In experiments on NiO3Ti (R-3), the density is 5 g/cm³ (hexagonal, 298 K) and a = 5.031, c = 13.788 Å (ilmenite, 298 K). DFT-PBEsol predicts that ilmenite-type NiO3Ti has a density of 5.234 g/cm³, a mean distance to the closest neighbouring atom of 1.904 Å, an a-axis lattice constant of 5.006 Å, a length of lattice vector c of 13.56 Å and an average distance from the Ni site to its 6 nearest neighbors of 2.035 Å.
DFT-PBE predicts that AlInN5Sc3 (R3m, no. 160) (+2% axial strain in the [1-100] direction) has a mean strain normal to the load axis of -0.447 %.
GFN1-xTB (tight binding) predicts that C3Ge2 (R-3m, no. 166) (P = 1.5 GPa) has a DOS within ~0.2 eV of E_F of 0.192 states/eV per atom.
DFT-PBE predicts that lead zirconate titanate 50/50 (Pb2ZrTiO6) (Amm2, no. 38) has a harmonic mean of the directional hole effective masses of 0.569 m_0.
r²SCAN+D3(BJ) predicts that ordered AlAs0.75Sb0.25 (Cm, no. 8) (+1% (010) biaxial strain) has a harmonic mean of the directional hole effective masses of 0.240 m_0.
DFT-PBEsol gives RuCoSi4 (R-3m) (at 3 GPa) a V/N of 13.4 Å³ per atom.
DFT (LDA) predicts that Ge2SbScTe5 (P3m1, no. 156) (+1.5% (0001) biaxial strain) has a computed band gap E_g of 0.38 eV.
DFT-PBEsol gives ordered Sc0.8In0.2N (C2/m, no. 12) (+1.6% axial strain in the [001] direction) an a-axis lattice constant of 10.56 Å, a b of 3.189 Å, a length of lattice vector c of 7.925 Å, a density of 5.227 g/cm³, a mean distance to the closest neighbouring atom of 2.219 Å and a distance from indium to the closest atom in its first coordination shell of 2.322 Å.
DFT-PBE predicts that Al3AsP2 (I-4m2, no. 119) (remark: doubtful) has a conduction-band effective mass of 0.33 m_0.
DFT-PBE gives an atomically thin sheet of germanium(II) selenide (GeSe) (uniaxial strain of +1.6% in the sheet plane, transverse to the shortest primitive vector, no Poisson relaxation) (remark: doubtful) a harmonic mean of the directional hole effective masses of 1.684 m_0.
AM05 gives Be3O3SeZn (Pm, no. 6) a conduction-band effective mass of 0.35 m_0.
DFT-PBEsol gives ordered W0.375Mo0.625 (P2/m, no. 10) (remark: doubtful) a DOS within ~0.2 eV of E_F of 0.523 states/eV per atom.